Formula  System  Functional  Remark  Result
a-AlOF  ligand transfer F* + SiHCl(CH3)2 → H* + SiFCl(CH3)2, which hands H to a top Al atom (originally bonded to 4 F and 2 O), 1.39 nm² surface cell  RPBE//r2SCAN+rVV10  not checked against measurements; one site of one small amorphous model; the starting site has a lower form  E_ads before reaction (negative = bound) 0.08 eV; ΔEr from isolated reactants to desorbed products 0.48 eV; reaction energy with products still adsorbed, relative to the separated reactants 1.63 eV
(0001) surface of fluorinated α-Al₂O₃, 15.3 F atoms/nm²  ligand transfer F* + TiCl4 → Cl* + TiFCl3, which hands Cl to a top Al atom (originally bonded to 3 O and 3 F; already with 2 Cl in place of as many F), 1.37 nm² surface cell  HSE06-D3(BJ)//r2SCAN+rVV10  not checked against measurements  E_ads before reaction (negative = bound) -0.53 eV
hydroxylated (101) surface of α-cristobalite SiO₂, 4.9 OH nm⁻², all single silanols  reaction Fe(CO)5 → Fe(CO)4* + CO (neutral ligand's displacement), 1.63 nm² surface cell  HSE06-D3(BJ)//r2SCAN+rVV10  not checked against measurements  E_ads before reaction (negative = bound) -0.58 eV; reaction energy after desorption of the gaseous product, relative to the separated reactants 0.85 eV; energy change from separated reactants to products still adsorbed on the surface 0.58 eV; E_des (product) 0.27 eV
hydrogen-passivated Si(100)-2×1 surface with one H bonded to each dimer Si atom  reaction Si-H* + AlH3(NMe3) → Si-AlH2(NMe3)* + H2 (ligand exchange on a hydrogen-ended surface), 1.18 nm² supercell  RPBE//r2SCAN+rVV10  not checked against measurements  adsorption energy E_ads of the reactant (negative = exothermic) 0.27 eV; ΔE from infinitely separated reactants to infinitely separated products -0.01 eV; relative energy of the adsorbed product state before desorption (separated reactants = 0) 0.21 eV
adsorbate-free InN(101̄0)  reaction H2O(g) → OH* + H* (dissociative adsorption; OH goes to the In atom and H to the N atom) at two top atoms that face each other across a trough (bare In and bare N), 1.61 nm² surface cell  r2SCAN+rVV10  not checked against measurements  E_ads before reaction (negative = bound) -0.87 eV; ΔE_rxn from the separated reactants to the product -2.09 eV
clean r-SnO₂(110)  reaction Hf(NMe2)4 → Hf(NMe2)3* + NMe2* (dissociative adsorption), 1.29 nm² surface cell  RPBE//r2SCAN+rVV10  not checked against measurements; an electron probably moves on adsorption; charge probably enters the slab's conduction band, so it's sensitive to the k-mesh and method; sensitive to the slab's thickness; the surface has already gained unpaired spins  E_ads before reaction (negative = bound) -0.70 eV
mixed OH- and H-terminated Ge(100)-(2×1), one of each on every dimer, OH all on one side of the dimer row  reaction O-H* + ZnEt2 → O-ZnEt* + C2H6 (first ligand exchange), 1.28 nm² surface cell  ωB97M-V//r2SCAN+rVV10  not checked against measurements  E_ads before reaction (negative = bound) -0.78 eV; reaction energy after desorption of the gaseous product, relative to the separated reactants -1.38 eV; energy change from separated reactants to products still adsorbed on the surface -1.58 eV; E_des (product) 0.20 eV
uncovered monoclinic HfO₂(1̄11)  reaction WF6 → WF5* + F* (dissociative adsorption), 1.31 nm² surface cell  ωB97M-V//r2SCAN+rVV10  not checked against measurements  E_ads before reaction (negative = bound) -2.78 eV; ΔE_rxn from the separated reactants to the product -2.80 eV; E_rxn at the most stable site found (product vs. separated reactants) -3.00 eV